[HSE06] LaGdNi4Ga2 (space group P-6m2), pressurized to 4 GPa: near-Fermi-level density of states (DOS, window half-width ≈ 0.2 eV) = 0.457 states/eV per atom, spin polarisation near the Fermi level = -1.28 %, largest local spin magnetic moment μ_spin = 7.072 μB
[r2SCAN+rVV10] ordered CsPbAs0.5P0.5 (space group R3m): effective mass of electrons = 0.46 m_e
[rVV10] C18H10Cl2O2S2 (space group P-1) (remark: doubtful): effective mass of electrons = 5.06 m_e
[PBEsol] LaNiO2 (space group P4/mmm): near-Fermi-level density of states (DOS, window half-width ≈ 0.2 eV) = 0.316 states/eV per atom, Fermi velocity averaged over the Fermi surface = 4.861 10⁵ m/s, spin polarisation near the Fermi level = -8.76 %, largest local spin magnetic moment μ_spin = 0.119 μB
[rMS-RPBEl] Fe2CoGe (space group F-43m), uniaxial strain ε = +1% along [001]: near-Fermi-level density of states (DOS, window half-width ≈ 0.2 eV) = 0.424 states/eV per atom, Fermi velocity averaged over the Fermi surface = 4.073 10⁵ m/s, spin polarisation near the Fermi level = 36.95 %, largest local spin magnetic moment μ_spin = 2.704 μB
[HSEsol] Ta2W6NbCo (space group Amm2): net spin moment = 0.21 Bohr magnetons per atom
[PET-OMat-S (machine-learned potential)] BaCuN (space group C2/c): enthalpy of formation = -0.39 eV atom⁻¹
[r2SCAN] Na3CrH6 (space group C2/m), -1.5% biaxial strain in the (001) plane, other dimensions held: effective mass of electrons = 0.82 m_e
[PBEsol] DyRuNi (space group Imma), -2.4% biaxial strain in the (100) plane (remark: doubtful: the cells may be in different spin or electronic states, so their differences needn't come from the stated change): net spin moment = 1.63 Bohr magnetons per atom
[LDA] Fe3GaCd2 (space group P4/mmm) (remark: doubtful: it relaxed to a cell whose proportions differ from the given one's by over 8%): enthalpy of formation = 0.20 eV atom⁻¹
[r2SCAN-L] NiCo2TiO6 (space group R3): net spin moment = 0.20 Bohr magnetons per atom
[HSE06] Mg4NiPtS8 (space group C2/m), +0.8% uniaxial strain along [100]: calculated band gap Eg = 0.00 eV
[MS1] Ir8Ge (space group I4/mmm), lattice fixed to that of Ni8Ge: near-Fermi-level density of states (DOS, window half-width ≈ 0.2 eV) = 0.774 states/eV per atom
[rVV10] Zr2S3Se (space group Fmm2), at 4 GPa: lattice constant a = 6.173 Å, b-axis length = 9.175 Å, lattice constant c = 7.959 Å, crystal density = 5.270 g cm⁻³, mean nearest-neighbor separation = 2.545 Å, minimum first-shell coordination distance d_min of Se = 2.391 Å
[rev-vdW-DF2] ordered VPtSe2.5Te1.5 (space group P3m1), magnetic ordering: ferromagnetic: enthalpy of formation = -0.40 eV atom⁻¹
[PET-MAD-S 1.6+D3(BJ) (machine-learned potential)] PN2Cl5 (space group P1): V/N = 26.2 Å3/atom